Calculated properties

vdW-DF2 predicts that BaBiO3 (Pm-3m) (at 2 GPa) has a Hill-averaged Poisson ratio of 0.269, a longitudinal sound velocity vl (polycrystalline) of 4.968 km s⁻¹, a transverse wave speed cT in a polycrystalline solid of 2.793 km s⁻¹ and a θD from the mean sound velocity of 354.2 K.

rVV10 predicts that CdLa2MnO6 (R-3) has a Hill-averaged Poisson ratio of 0.381, a longitudinal sound velocity vl (polycrystalline) of 5.228 km s⁻¹, a transverse wave speed cT in a polycrystalline solid of 2.291 km s⁻¹ and a θD from the mean sound velocity of 324.6 K.

r²SCAN predicts that Cs2KAsF6 (Fm-3m) has a Hill-averaged Poisson ratio of 0.297, a longitudinal sound velocity vl (polycrystalline) of 3.847 km s⁻¹, a transverse wave speed cT in a polycrystalline solid of 2.066 km s⁻¹ and a θD from the mean sound velocity of 254.7 K.

LDA predicts that Pb3AsClBr2 (P4/mmm) has a Hill-averaged Poisson ratio of 0.302, a longitudinal sound velocity vl (polycrystalline) of 3.248 km s⁻¹, a transverse wave speed cT in a polycrystalline solid of 1.730 km s⁻¹ and a θD from the mean sound velocity of 183.2 K.

Experimentally, CdSe (P63mc) has a Poisson's ratio of 0.37, a longitudinal speed of sound of 3.57 km/s (single crystal, low temperature, resonant Brillouin scattering) and a Debye temperature of 180 K. Experimentally, CdSe (hexagonal, class 6mm, P63mc) has a transverse speed of sound of 1540 m/s (piezoelectrically stiffened shear mode v4D). PBEsol predicts that cubic CdSe (F-43m) has a Hill-averaged Poisson ratio of 0.367, a longitudinal sound velocity vl (polycrystalline) of 3.599 km s⁻¹, a transverse wave speed cT in a polycrystalline solid of 1.650 km s⁻¹ and a θD from the mean sound velocity of 181.7 K.

PBEsol gives ScMnGe (Pnma) (remark: not the ground state) a Hill-averaged Poisson ratio of 0.280, a longitudinal sound velocity vl (polycrystalline) of 5.366 km s⁻¹, a transverse wave speed cT in a polycrystalline solid of 2.968 km s⁻¹ and a θD from the mean sound velocity of 392.4 K.

PBEsol gives Co3BSn (Pm-3m) a Hill-averaged Poisson ratio of 0.304, a longitudinal sound velocity vl (polycrystalline) of 6.196 km s⁻¹, a transverse wave speed cT in a polycrystalline solid of 3.286 km s⁻¹ and a θD from the mean sound velocity of 489.5 K.

PBEsol predicts that SnNi3S4 (P-43m) has a Hill-averaged Poisson ratio of 0.295, a longitudinal sound velocity vl (polycrystalline) of 4.328 km s⁻¹, a transverse wave speed cT in a polycrystalline solid of 2.334 km s⁻¹ and a θD from the mean sound velocity of 305.5 K.

r²SCAN predicts that SrTlO3 (Pm-3m) (same cell size and shape as BaTlO3) has a Hill-averaged Poisson ratio of 0.290, a longitudinal sound velocity vl (polycrystalline) of 4.628 km s⁻¹, a transverse wave speed cT in a polycrystalline solid of 2.515 km s⁻¹ and a θD from the mean sound velocity of 332.7 K.

HSE06 gives V3NiN (Pm-3m) a Hill-averaged Poisson ratio of 0.389, a longitudinal sound velocity vl (polycrystalline) of 7.173 km s⁻¹, a transverse wave speed cT in a polycrystalline solid of 3.056 km s⁻¹ and a θD from the mean sound velocity of 460.0 K.

HSE06 gives PtCoGeSi (P4mm) a Hill-averaged Poisson ratio of 0.339.

PBEsol predicts that C15 ScIr2 has a Hill-averaged Poisson ratio of 0.298, a longitudinal sound velocity vl (polycrystalline) of 5.164 km s⁻¹, a transverse wave speed cT in a polycrystalline solid of 2.768 km s⁻¹ and a θD from the mean sound velocity of 362.4 K.